First-principles data

[r2SCAN-D4//ωB97X-D3(BJ)] gaseous CCl⁻, triplet, anion of: chloromethylidyne radical (remark: the singlet is spin-contaminated, so the true gap is probably about twice this): S–T gap E_singlet − E_triplet (without ZPVE) = 0.33 eV